alpha-Al2O3 [R-3c], Fe on Al's site, charge 0, spin 5/2, about C3 symmetry, nucleus: Al with 6 O at 1.86 to 1.97 Å, 2.71 Å from the atom with the most spin; DD-PBE0 on HSE06 geometries; quadrupole coupling constant CQ(²⁷Al): 2.12 MHz; net unpaired spin inside the atomic Voronoi polyhedron: -0.002 electrons
wurtzite aluminium nitride [No. 186], C(N)–V(N) center, charge -1, spin 1/2, about Cs symmetry, nucleus: Al with 3 N at 1.90 to 1.95 Å, with the most spin, mean of 2 alike; HSE; quadrupole coupling constant CQ(²⁷Al): 6.02 MHz; asymmetry parameter η: 0.18; net unpaired spin inside the atomic Voronoi polyhedron: 0.166 electrons; s-orbital spin population in the atom's PAW sphere: 0.018 electrons; p contribution to the site's PAW-sphere spin magnetisation: 0.031 electrons; atomic d spin population ρd (PAW sphere): 0.011 electrons